Calculated properties

With r²SCAN+rVV10//rev-vdW-DF2, we obtain for SiH$_{3}$N(CH$_{3}$)$_{2}$* on Co/Si-terminated CoSi(100) with Si* preadsorbed at 13.7 nm⁻² (1.17 nm² cell) (remark: the same calculation in rev-vdW-DF2 missed its lab check on clean surfaces; an adsorbed state may be short-lived; it may split as it lands; the slab's lower magnetic state isn't used; it binds differently on the clean surface) a shift in adsorption energy vs. the clean surface (positive if weaker) of 1.27 eV. With rev-vdW-DF2, we obtain for adsorbed RuCl2(CO)3 on Ru(0001) with preadsorbed CO at 7.9 per nm² (1.02 nm² cell) (remark: this method missed its lab check on clean surfaces; an adsorbed state may be short-lived; it may split as it lands) a shift in adsorption energy vs. the clean surface (positive if weaker) of 2.16 eV. Calculations on Ir(CH$_{2}$CHCH$_{2}$)$_{3}$ adsorbed on Ir(111) with a precoverage of 5.6 CO nm⁻² (1.61 nm² cell) with RPBE//rev-vdW-DF2 (remark: the same calculation in rev-vdW-DF2 missed its lab check on clean surfaces; it binds differently on the clean surface) yield a shift in adsorption energy vs. the clean surface (positive if weaker) of 0.39 eV. With RPBE//rev-vdW-DF2, we obtain for MoO2F2 adsorbed on Mo(110) precovered with 10.7 Si per nm² (1.12 nm² cell) (remark: the same calculation in rev-vdW-DF2 missed its lab check on clean surfaces; the surface itself rearranges; an adsorbed state may be short-lived; it may split as it lands) a shift in adsorption energy vs. the clean surface (positive if weaker) of 1.38 eV. With optB88-vdW//rev-vdW-DF2, we obtain for AlH(CH$_{3}$)$_{2}$ adsorbate on Al/Ni-terminated NiAl(110) with a preadsorbed iPr-amd density of 1.2 nm⁻² (1.64 nm² cell, iPr-amd: N,N'-diisopropylacetamidinate) (remark: the same calculation in rev-vdW-DF2 missed its lab check on clean surfaces; the clean surface's cell may differ in width) a shift in adsorption energy vs. the clean surface (positive if weaker) of -0.04 eV. Calculations on N2O adsorbed on Rh(111) precovered with 9.9 O per nm² (1.01 nm² cell) with optB88-vdW//rev-vdW-DF2 (remark: the same calculation in rev-vdW-DF2 missed its lab check on clean surfaces; the search may have missed a lower arrangement of the layer; it binds differently on the clean surface) yield a shift in adsorption energy vs. the clean surface (positive if weaker) of 0.27 eV. Calculations on SiH$_{2}$CH$_{3}$ on Ni/Si-terminated NiSi(111) with preadsorbed Cp (1.9 nm⁻²) (1.54 nm² cell) with RPBE//rev-vdW-DF2 (remark: the same calculation in rev-vdW-DF2 missed its lab check on clean surfaces; the clean surface's cell may differ in width) yield a shift in adsorption energy vs. the clean surface (positive if weaker) of 0.02 eV. With optB88-vdW//rev-vdW-DF2, we obtain for atomic I adsorbed on Si-terminated TaSi2(10-12) precovered with 11.8 Si per nm² (1.53 nm² cell) (remark: the same calculation in rev-vdW-DF2 missed its lab check on clean surfaces; the surface itself rearranges) a shift in adsorption energy vs. the clean surface (positive if weaker) of 0.10 eV. Calculations on the MoF$_{5}$ adsorbate on the silicon-terminated (110) face of Mo$_{3}$Si already covered by 8.9 additional silicon atoms per square nanometer (1.35 nm² cell) with r²SCAN+rVV10//rev-vdW-DF2 (remark: the same calculation in rev-vdW-DF2 missed its lab check on clean surfaces; an adsorbed state may be short-lived) yield a shift in adsorption energy vs. the clean surface (positive if weaker) of 0.72 eV. With r²SCAN+rVV10//rev-vdW-DF2, we obtain for AlH3(N(CH3)3) adsorbed on Al/Ir-terminated IrAl(110) precovered with 2.9 CH2CHCH2 per nm² (1.02 nm² cell) (remark: the same calculation in rev-vdW-DF2 missed its lab check on clean surfaces; a bond is so stretched that an adsorbate may be little more than its pieces; it may split as it lands) a shift in adsorption energy vs. the clean surface (positive if weaker) of 0.64 eV. Calculations on Ru(tmm)(CO)3 adsorbed on Al-terminated RuAl(100) precovered with 14.9 Al per nm² (1.61 nm² cell, tmm: trimethylenemethane) with optB88-vdW//rev-vdW-DF2 (remark: the same calculation in rev-vdW-DF2 missed its lab check on clean surfaces; the surface itself rearranges; an adsorbed state may be short-lived; the layer is metastable; it binds differently on the clean surface) yield a shift in adsorption energy vs. the clean surface (positive if weaker) of -0.83 eV. With rev-vdW-DF2, we obtain for SiH3SiH2SiH2 adsorbed on Si-terminated NbSi2(10-12) precovered with 9.1 Cl per nm² (1.53 nm² cell) (remark: this method missed its lab check on clean surfaces; the surface itself rearranges; the layer rearranges into a higher form than its reference, and a lower one may exist; an adsorbed state may be short-lived; the layer has a lower arrangement that the search missed; the search may have missed a lower arrangement of the layer; may include a further rebuilding of the surface) a shift in adsorption energy vs. the clean surface (positive if weaker) of 0.85 eV. With rev-vdW-DF2, we obtain for TiCl$_{4}$/C54-TiSi$_{2}$(111) (Si termination, CH$_{3}$ precoverage 8.8 nm⁻²) (1.36 nm² cell) (remark: this method missed its lab check on clean surfaces; the surface itself rearranges; an adsorbed state may be short-lived; may include a further rebuilding of the surface; it binds differently on the clean surface) a shift in adsorption energy vs. the clean surface (positive if weaker) of 0.25 eV. Calculations on SiH$_{4}$ on the Si-terminated RhSi(011) surface (MnP type, axes b < a < c) with a precoverage of 15.2 Si per nm² (1.58 nm² cell) with RPBE//rev-vdW-DF2 (remark: the same calculation in rev-vdW-DF2 missed its lab check on clean surfaces; it binds differently on the clean surface) yield a shift in adsorption energy vs. the clean surface (positive if weaker) of 0.01 eV. Calculations on AlH3(N(CH3)3) adsorbed on Al-terminated θ-CuAl2(001) precovered with 1.1 hfac per nm² (1.83 nm² cell, hfac: hexafluoroacetylacetonate) with optB88-vdW//rev-vdW-DF2 (remark: the same calculation in rev-vdW-DF2 missed its lab check on clean surfaces; the clean surface's cell may differ in width) yield a shift in adsorption energy vs. the clean surface (positive if weaker) of -0.25 eV. Calculations on the SiHCl$_{3}$ adsorbate on a tetragonal MoSi$_{2}$(112) slab with Si termination and a pre-existing Mo adlayer of 19.4 atoms nm⁻² (1.24 nm² cell) with optB88-vdW//rev-vdW-DF2 (remark: the same calculation in rev-vdW-DF2 missed its lab check on clean surfaces; an adsorbed state may be short-lived; it may split as it lands; it binds differently on the clean surface) yield a shift in adsorption energy vs. the clean surface (positive if weaker) of -0.72 eV. Calculations on Si2H6 adsorbed on Si-terminated IrSi(011) (axes b < a < c) precovered with 2.5 CH2CHCH2 per nm² (1.57 nm² cell) with rev-vdW-DF2 (remark: this method missed its lab check on clean surfaces; it may split as it lands; an adsorbed state may be short-lived; it binds differently on the clean surface) yield a shift in adsorption energy vs. the clean surface (positive if weaker) of 0.10 eV. With optB88-vdW//rev-vdW-DF2, we obtain for Co(CO)3(NO) adsorbed on Al/Co-terminated CoAl(110) precovered with 4.4 H per nm² (0.91 nm² cell) (remark: the same calculation in rev-vdW-DF2 missed its lab check on clean surfaces; an adsorbed state may be short-lived) a shift in adsorption energy vs. the clean surface (positive if weaker) of -0.04 eV. With r²SCAN+rVV10//rev-vdW-DF2, we obtain for the HI adsorbate on a tetragonal WSi$_{2}$(112) slab with Si termination and a pre-existing F adlayer of 14.5 atoms nm⁻² (1.24 nm² cell) (remark: the same calculation in rev-vdW-DF2 missed its lab check on clean surfaces; the surface itself rearranges; the layer rearranges into a lower form than its reference; an adsorbed state may be short-lived; the layer has a lower arrangement that the search missed; may include a further rebuilding of the surface) a shift in adsorption energy vs. the clean surface (positive if weaker) of 0.08 eV. With r²SCAN+rVV10//rev-vdW-DF2, we obtain for Ni(CO)4 adsorbed on Ni-terminated δ-Ni2Si(100) (axes b < a < c) precovered with 5.7 CH3 per nm² (1.05 nm² cell) (remark: the same calculation in rev-vdW-DF2 missed its lab check on clean surfaces; the layer rearranges into a higher form than its reference, and a lower one may exist; it may split as it lands; an adsorbed state may be short-lived) a shift in adsorption energy vs. the clean surface (positive if weaker) of 0.66 eV.